Computed values

According to optB86b-vdW, NiPtW2 [Pmm2] has a heat of formation of -0.10 eV atom⁻¹.
At the PBEsol level, In2Al3P5 [Imm2] shows a hole effective mass (harmonic mean over directions) of 0.294 m_0, an isotropic shear modulus μ (Hill approximation) of 39.77 GPa, an aggregate Young's modulus Y (VRH) of 102.1 GPa, a Poisson's ratio (Hill) of 0.283 and a Vickers hardness HV from an empirical formula of 6.005 GPa.
At the rVV10 level, HfS4V [P2/m] shows a unit-cell edge length a of 5.739 angstrom, a b-axis lattice constant of 3.490 angstrom, a c-axis length of 6.067 angstrom, a crystal density of 4.887 g/cm³, a mean distance to the closest neighbouring atom of 2.448 angstrom and a β (conventional cell) of 90.07 deg.
At the PBEsol level, Cd3SnSe4 [I-42m] (-2% uniaxial strain along [100]) shows a frequency of the lowest Γ-point optical mode (negative values denote imaginary frequencies) of 29.98 cm⁻¹.